rhombohedral O3TiV in R-3, no. 148, +1% biaxial strain in the (0001) plane / DFT-PBE (remark: not the ground state) / lattice constant a: 5.089 Å / lattice constant c: 13.90 Å / density: 4.691 g/cm³ / strain normal to the (0001) plane: -1.132 %
CoPt in P4/mmm, on the lattice of PdPt / DFT-PBEsol / lowest optical phonon at the zone centre (negative if imaginary): 106.5 cm⁻¹
InGaZnO4 in R3m, -2% biaxial strain in the (0001) plane / DFT-PBEsol / strain normal to the (0001) plane: 1.912 %
Fe2SSe, ultrathin sheet, -1.5% uniaxial strain along a shortest lattice vector / DFT-PBE / uniaxial stress, positive in tension: -0.072 N/m
rhombohedral AlGaN2 in R-3m, no. 166, +1% biaxial strain in the (0001) plane / revPBE+D3 / computed band gap: 2.15 eV
tetragonal Al2CuPt in P4mm, no. 99 / DFT-r2SCAN / density of states within about 0.2 eV of the Fermi level: 0.307 states/eV per atom / mean Fermi velocity: 8.440 10⁵ m/s
rhombohedral MnO in R-3m, no. 166, -1% biaxial strain in the (0001) plane / DFT-PBE (remark: doubtful: differences from other cells or methods may come from unequal k-meshes, smearings or other settings) / largest spin moment on one atom: 4.048 μB [experimental value: unstrained MnO (NaCl type, rhombohedrally distorted, R-3m): ordered moment 4.7 μB (for Mn)]
33R-CSi, +1.6% uniaxial strain along [0001] / DFT-PBEsol / lattice constant a: 3.075 Å / lattice constant c: 84.42 Å / density: 3.179 g/cm³ / mean distance to the nearest neighbour: 1.889 Å / shortest distance from C to its first shell of neighbours: 1.888 Å / longest distance from C to its first shell of neighbours: 1.916 Å [experimental value: unstrained CSi (33R, R3m): a = 3.08, c = 83.1 Å; unstrained CSi (mixed 4H and 6H, P63mc): density 3.21 g/cm³ (ceramic, sintered with 1.5 wt% C added, about 0.6 wt% O in powder)]